vanadium nitride in P6̄m2, #187, Be_N / r2SCAN meta-GGA (remark: a structure wasn't relaxed in its final electronic state) / Bader charge of Be: 1.02 e / magnetic moment of Be: 0 μB / relaxation volume: 5.5 Å³ / shortest Be-V distance: 2.12 Å / shortest Be-N distance: 2.63 Å
divanadium nitride in P3̄1m, #162, beryllium hopping between interstitial positions / r2SCAN meta-GGA / Bader charge of Be (at the transition state): 0.54 e / magnetic moment of Be (at the transition state): 0 μB / relaxation volume (at the transition state): 7.7 Å³ / shortest Be-V distance (at the transition state): 1.92 Å / shortest Be-N distance (at the transition state): 2.48 Å
trinickel silicide in Pm3̄m, #221, Beᵢ / r2SCAN meta-GGA / Bader charge of Be: 1.48 e / magnetic moment of Be: 0 μB / relaxation volume: 12.5 Å³ / shortest Be-Ni distance: 1.91 Å / shortest Be-Si distance: 2.13 Å
single Be atom inserted into an organosilicate glass network (SiCOH) with a 2:3 ratio of methyl groups to Si atoms, charge 0, mean over cells / r2SCAN meta-GGA (remark: the glass is a bond-switching model; charge or spin leaves the guest in some cells) / Bader charge of Be (at the transition state of migration): 1.69 e / net spin moment (at the transition state of migration): 0.0 μB / distance from Be to its nearest atom (at the transition state of migration): 1.38 Å / strain energy of the glass (at the transition state of migration): 7.54 eV